DFT results

subsurface interstitial B under the Si-terminated NbSi2(10-12) surface, 1.0 B atoms/nm², most stable site up to 2.15 Å deep by RPBE on rescaled rev-vdW-DF2 geometries (remark: the same calculation in rev-vdW-DF2 missed its lab check on pure metals) → absorption energy (B taken from gaseous BH3 minus 3/2 H2, negative if exothermic) -0.72 eV, energy relative to B on the surface 0.20 eV
subsurface interstitial S under the Ru(10-11) surface, 1.5 S atoms/nm², most stable site 2.15 to 4.3 Å deep by r2SCAN+rVV10 on rescaled rev-vdW-DF2 geometries (remark: the same calculation in rev-vdW-DF2 missed its lab check on pure metals; a host atom moved far off its site) → absorption energy (S taken from gaseous H2S minus H2, negative if exothermic) 2.59 eV, energy relative to S on the surface 5.84 eV
interstitial F atom in the subsurface layers of the Co/Si-terminated CoSi2(110) slab, 1.2 F atoms/nm², lowest-energy site within 2.15 Å below the surface by rev-vdW-DF2 (remark: this method missed its lab check on pure metals) → absorption energy (F taken from gaseous HF minus ½ H2, negative if exothermic) 2.78 eV, energy relative to F on the surface 3.98 eV
Sc-terminated ScSi(010) with subsurface interstitial S, c < a < b, 1.7 S nm⁻², lowest-energy site between 2.15 and 4.3 Å below the surface by RPBE on rescaled rev-vdW-DF2 geometries (remark: the same calculation in rev-vdW-DF2 missed its lab check on pure metals; metastable, as a structure with a displaced host atom lies over 1 eV lower) → absorption energy (S taken from gaseous H2S minus H2, negative if exothermic) 0.90 eV, energy relative to S on the surface 2.68 eV
Si-terminated ZrSi2(021) with subsurface interstitial C, axis convention c < a < b, Γ_C = 1.6 nm⁻², preferred site 0–2.58 Å deep by r2SCAN+rVV10 on rescaled rev-vdW-DF2 geometries (remark: the same calculation in rev-vdW-DF2 missed its lab check on pure metals; a host atom moved far off its site) → absorption energy (C taken from gaseous CH4 minus 2 H2, negative if exothermic) 2.36 eV, energy relative to C on the surface 0.78 eV
subsurface interstitial P under the Rh(111) surface, 1.8 P atoms/nm², most stable site 2.15 to 4.3 Å deep by r2SCAN+rVV10 on rescaled rev-vdW-DF2 geometries (remark: the same calculation in rev-vdW-DF2 missed its lab check on pure metals; the slab may have a lower magnetic state) → absorption energy (P taken from gaseous PH3 minus 3/2 H2, negative if exothermic) 0.73 eV, energy relative to P on the surface 3.06 eV
subsurface O_i at the Ni-terminated δ-Ni2Si(100) surface, with b < a < c, O loading of 1.9 atoms/nm², energetically preferred site 2.15 to 4.3 Å deep by r2SCAN+rVV10 on rescaled rev-vdW-DF2 geometries (remark: the same calculation in rev-vdW-DF2 missed its lab check on pure metals; the clean slab may be magnetic) → absorption energy (O taken from gaseous H2O minus H2, negative if exothermic) 2.50 eV
subsurface interstitial C under the Al-terminated γ-TiAl(110) surface, indices of the four-atom cell, 1.5 C atoms/nm², most stable site 2.15 to 5 Å deep by rev-vdW-DF2 (remark: this method missed its lab check on pure metals) → absorption energy (C taken from gaseous CH4 minus 2 H2, negative if exothermic) 0.46 eV, energy relative to C on the surface -0.77 eV
subsurface F interstitial in W(100), 1.2 F atoms/nm², lowest-energy site within 2.15 Å below the surface by RPBE on rescaled rev-vdW-DF2 geometries (remark: the same calculation in rev-vdW-DF2 missed its lab check on pure metals) → absorption energy (F taken from gaseous HF minus ½ H2, negative if exothermic) 5.19 eV, energy relative to F on the surface 6.80 eV
Si-terminated PtSi(011) with subsurface interstitial F, a, b, c labelled so that b < a < c, 1.3 F atoms per square nanometre, most stable site no deeper than 2.37 Å by r2SCAN+rVV10 on rescaled rev-vdW-DF2 geometries (remark: the same calculation in rev-vdW-DF2 missed its lab check on pure metals) → absorption energy (F taken from gaseous HF minus ½ H2, negative if exothermic) 1.25 eV, energy relative to F on the surface 3.29 eV
subsurface interstitial Cl under the Al-terminated Al3Ti(110) surface, 1.4 Cl atoms/nm², most stable site 2.15 to 5 Å deep by r2SCAN+rVV10 on rescaled rev-vdW-DF2 geometries (remark: the same calculation in rev-vdW-DF2 missed its lab check on pure metals; metastable, as a structure with a displaced host atom lies over 1 eV lower) → absorption energy (Cl taken from gaseous HCl minus ½ H2, negative if exothermic) 4.58 eV, energy relative to Cl on the surface 5.97 eV
subsurface interstitial H under the Si/Ti-terminated Ti5Si3(0001) surface, 2.1 H atoms/nm², most stable site up to 2.15 Å deep by r2SCAN+rVV10 on rescaled rev-vdW-DF2 geometries (remark: the same calculation in rev-vdW-DF2 missed its lab check on pure metals; the slab may have a lower magnetic state) → absorption energy (H taken from gaseous ½ H2, negative if exothermic) -0.60 eV, energy relative to H on the surface 0.87 eV
subsurface O interstitial in Ti(0001), O in its lowest-energy position at 2.15–4.3 Å depth, 1.9 atoms nm⁻² by RPBE on rescaled rev-vdW-DF2 geometries (remark: the same calculation in rev-vdW-DF2 missed its lab check on pure metals; magnetic, but relaxed without spin) → absorption energy (O taken from gaseous H2O minus H2, negative if exothermic) -2.88 eV, energy relative to O on the surface 0.41 eV
interstitial N atom in the subsurface layers of the Si/Ti-terminated TiSi(210) slab, axes b < c < a, 1.0 N atoms/nm², most stable site up to 2.15 Å deep by rev-vdW-DF2 (remark: this method missed its lab check on pure metals) → absorption energy (N taken from gaseous NH3 minus 3/2 H2, negative if exothermic) 0.05 eV, energy relative to N on the surface 0.44 eV
Si-terminated TaSi2(10-12) with subsurface interstitial P, 1.0 P atoms/nm², lowest-energy site within 2.15 Å below the surface by BEEF-vdW on rescaled rev-vdW-DF2 geometries (remark: the same calculation in rev-vdW-DF2 missed its lab check on pure metals; a host atom moved far off its site; metastable, as a structure with a displaced host atom lies over 1 eV lower) → absorption energy (P taken from gaseous PH3 minus 3/2 H2, negative if exothermic) 2.78 eV, energy relative to P on the surface 4.15 eV
subsurface Si interstitial in Pt(111), 2.1 Si atoms/nm², lowest-energy site within 2.15 Å below the surface by r2SCAN+rVV10 on rescaled rev-vdW-DF2 geometries (remark: the same calculation in rev-vdW-DF2 missed its lab check on pure metals; metastable, as a structure with a displaced host atom lies lower) → absorption energy (Si taken from solid Si, negative if exothermic) -1.47 eV, energy relative to Si on the surface 0.26 eV
subsurface interstitial B under the Nb(110) surface, 1.6 B atoms/nm², most stable site 2.15 to 4.3 Å deep by r2SCAN+rVV10 on rescaled rev-vdW-DF2 geometries (remark: the same calculation in rev-vdW-DF2 missed its lab check on pure metals) → absorption energy (B taken from gaseous BH3 minus 3/2 H2, negative if exothermic) -0.99 eV, energy relative to B on the surface -0.05 eV